a 5-atom Zn cluster on bare wurtzite ZnO(10-10) (lowest form found, unreacted with the surface) was studied in DFT-PBEsol (remark: the same calculation in r2SCAN+rVV10 missed its lab check), where its binding energy per atom against isolated adatoms (positive if bound) equals 0.15 eV, its energy to detach one atom as an isolated adatom equals 0.14 eV, its energy per atom relative to the bulk metal equals 0.53 eV, its binding energy per atom against free atoms (positive if bound) equals 1.06 eV and its energy to split into adsorbed clusters of 3 and 2 atoms equals 0.91 eV.
SiFN(CH₃)₂(ads) → N(CH₃)₂(ads) + SiF(ads) on C54-TiSi₂(131), Si/Ti-terminated, Miller indices referred to axes a < b < c was studied in harmonic transition-state theory on r2SCAN+rVV10//rev-vdW-DF2 (remark: the same calculation in rev-vdW-DF2 missed its lab check on barriers), where its log10 of the forward rate constant in s⁻¹ (200 °C) equals 8.7, its log10 of the forward rate constant in s⁻¹ (300 °C) equals 9.5, its log10 of the forward rate constant in s⁻¹ (400 °C) equals 10.1 and its log10 of the backward rate constant in s⁻¹ (300 °C, per site at unit coverages) equals 11.5.